Calculated properties

1. AuCd2Hf (F-43m): SevenNet-l3i5 (machine-learned potential) softest optical mode frequency at q = 0 (negative if unstable) 63.87 cm^-1
2. skippenite (Bi2Se2Te) (R-3m), (0001) biaxial strain, ε = +1.5%: PET-OMat-S+D3(BJ) (machine-learned potential) softest optical mode frequency at q = 0 (negative if unstable) 42.93 cm^-1
3. MoNbP3Ta (R3): r²SCAN softest optical mode frequency at q = 0 (negative if unstable) 168.2 cm^-1
4. Ag2SrTe2 (P-3m1): HISS+SOC softest optical mode frequency at q = 0 (negative if unstable) 38.29 cm^-1
5. HfNiZn (I4mm): GGA-PBEsol softest optical mode frequency at q = 0 (negative if unstable) 135.2 cm^-1
6. hexagonal palladium monotelluride: PET-OMat-S (machine-learned potential) softest optical mode frequency at q = 0 (negative if unstable) 67.91 cm^-1
7. 1T-tantalum(IV) sulfide: vdW-DF-cx softest optical mode frequency at q = 0 (negative if unstable) 228.6 cm^-1
8. Y2Fe2CSi2 (C2/m), at 1.5 GPa: r²SCAN softest optical mode frequency at q = 0 (negative if unstable) 150.5 cm^-1
9. Ta2W7 (P-3m1): GGA-PBEsol softest optical mode frequency at q = 0 (negative if unstable) 111.0 cm^-1, ρph(300 K) in the ab plane 4.620 uOhm cm, phonon-limited electrical resistivity ρc at 300 K 5.168 uOhm cm, electron-phonon mass enhancement parameter λ 0.178, conduction-electron mean free path at 300 K 23.84 nm
10. Mg2Pb3S3Se2 (R-3m), (10-10) biaxial strain, ε = -1%: GGA-PBEsol softest optical mode frequency at q = 0 (negative if unstable) 37.17 cm^-1
11. BaMgO6Se2 (R-3): HSE softest optical mode frequency at q = 0 (negative if unstable) 48.72 cm^-1
12. AlGeNi (F-43m): HSE softest optical mode frequency at q = 0 (negative if unstable) 211.7 cm^-1
13. Br2CY2 (R-3m), under +1.2% shear between [11-20] and [0001]: PET-MAD-S 1.6+D3(BJ) (machine-learned potential) softest optical mode frequency at q = 0 (negative if unstable) 80.22 cm^-1
14. S5Se2Sn7 (R-3m), lattice parameters set to Pb7S5Se2 values: PET-OMAD-S (machine-learned potential) softest optical mode frequency at q = 0 (negative if unstable) -76.54 cm^-1
15. Cu5Sb (C2/m): r²SCAN softest optical mode frequency at q = 0 (negative if unstable) 77.30 cm^-1
16. CaHOBr (P63mc): HSE softest optical mode frequency at q = 0 (negative if unstable) 46.89 cm^-1
17. BaN2Sn (P4/nmm): GGA-PBEsol softest optical mode frequency at q = 0 (negative if unstable) 79.30 cm^-1
18. Ga2InP3 (I-4m2), under an applied pressure of 8 GPa: r²SCAN softest optical mode frequency at q = 0 (negative if unstable) 68.67 cm^-1, average κL at 300 K 49.19 W/(m·K), lattice thermal conductivity perpendicular to the c axis at 300 K 56.32 W/(m·K), κl,avg (300 K, no isotope scattering) 51.55 W/(m·K)
19. BaMg2S2Se (Immm), under uniaxial strain of +1.5% in the [001] direction: GGA-PBEsol softest optical mode frequency at q = 0 (negative if unstable) 48.26 cm^-1, mean electronic dielectric constant ε∞ 5.541, orientationally averaged refractive index in the long-wavelength limit 2.354
20. KRb2TlCl6 (R-3): PET-OMat-S (machine-learned potential) softest optical mode frequency at q = 0 (negative if unstable) 34.95 cm^-1
21. HfSe2Te2W (P-6m2): rVV10 softest optical mode frequency at q = 0 (negative if unstable) 17.27 cm^-1
22. C4SiTi2V (P3m1): GGA-PBEsol softest optical mode frequency at q = 0 (negative if unstable) 90.01 cm^-1
23. Br6Cu2Ti (R-3): r2SCAN+rVV10 softest optical mode frequency at q = 0 (negative if unstable) 44.69 cm^-1
24. Na2Pb2S3 (C2/m), -0.75% uniaxial strain along [001]: r²SCAN softest optical mode frequency at q = 0 (negative if unstable) 26.79 cm^-1, mean electronic dielectric constant ε∞ 5.926, orientationally averaged refractive index in the long-wavelength limit 2.434